DFT results

| crystal | case | functional | remark | initial-state oxygen 1s core-electron binding energy minus its mean value in the film without defects [eV] | initial-state O 1s core-level binding energy shift relative to the same atom in the defect-free structure [eV] |
|---|---|---|---|---|---|
| amorphous InGaZnO4 (cooled at 270 K/ps) | O atom (bonded to 3 Ga; 2.94 Å from the defect) at an O vacancy holding two H (charge 0; as two H on metals; the missing O was bonded to 2 Ga and 1 Zn; nearest metals Zn at 1.8 Å, Ga at 2.0 Å, Ga at 2.2 Å, In at 3.6 Å and Zn at 3.7 Å) | r²SCAN | not checked against measurements; a learned potential made the glass; includes a lasting rearrangement of the glass; with the core hole its sign may differ | 0.95 | -0.25 |